{"formula": "AgCoSi2", "sg": "Pmc21", "xc": "PET-OMat-S (machine-learned potential)", "remark": "doubtful: it relaxed to a cell whose proportions differ from the given one's by over 8%", "formation energy per atom [eV per atom]": -0.09}
{"formula": "MgS4Sc2 thiospinel", "case": "Vac_Mg^× defect, 28-atom simulation cell, with respect to the elemental phases", "xc": "PET-MAD-S 1.6+D3(BJ) (machine-learned potential)", "defect formation enthalpy ΔH_f [eV]": 5.81}
{"formula": "KCrP2S7", "sg": "C2", "case": "neutral S interstitial, 33-atom cell", "xc": "HSE03", "net spin magnetic moment per cell [Bohr magnetons]": 9, "largest local magnetic moment (spin contribution) [Bohr magnetons]": 2.801}
{"formula": "S3Sb2", "sg": "P-3m1", "case": "two-dimensional structure, thickness of 2 layers", "xc": "r2SCAN+D4", "CBM depth below vacuum [eV]": 5.01}
{"formula": "Ba3MgNb2O9", "sg": "P-3m1", "case": "Vac_O^× defect (next to 2 Nb), 30-atom supercell", "xc": "DFT-r2SCAN", "average nearest-neighbor outward relaxation at the defect site [angstrom]": 0.054, "maximum host-atom displacement [angstrom]": 0.070}
{"formula": "GaIn3Se3Te", "sg": "P3m1", "xc": "MACE-MPA-0+D3(BJ) (machine-learned potential)", "G_H [GPa]": 14.55, "VRH Young's modulus [GPa]": 37.13, "C11 [GPa]": 66.04, "C12 [GPa]": 24.55, "C13 [GPa]": 11.33, "C33 [GPa]": 36.90}
{"formula": "LaNbO8TaY", "sg": "P2", "xc": "DFT-PBEsol", "electron effective mass m* [m_e]": 2.12}
{"formula": "pyrite IrO2", "case": "Al_Ir defect, doped with 25% aluminum", "xc": "DFT-r2SCAN", "average DOS within approximately ±0.4 eV of the Fermi level [states/eV per atom]": 0.537}